DFT results

Within HSE06-D3(BJ)//r²SCAN+rVV10, the vacancy left by removing a top Cu atom (originally bonded to 3 I) and 1 I on (110) surface of CuI (A = 1.52 nm² per surface cell) (remark: not checked against measurements; includes a rearrangement of the surface; the vacancy's form may be peculiar to r2SCAN+rVV10) is found to have a change in energy once the other metal atoms can change sites of -0.40 eV. Within r²SCAN+rVV10, the vacancy left by removing a top Al atom (originally bonded to 4 F and 2 O) and 3 F on non-crystalline AlOF (with surface reconstruction, 1.39 nm² surface cell) (remark: not checked against measurements; one site of one small amorphous model) is found to have a change in energy once the other metal atoms can change sites of -0.66 eV. The vacancy left by removing a top Mg atom (originally bonded to 5 F) and 2 F on (110) surface of MgF<sub>2</sub> (A = 1.58 nm² per surface cell) was studied in RPBE//r²SCAN+rVV10 (remark: not checked against measurements), where its change in energy once the other metal atoms can change sites equals -0.99 eV.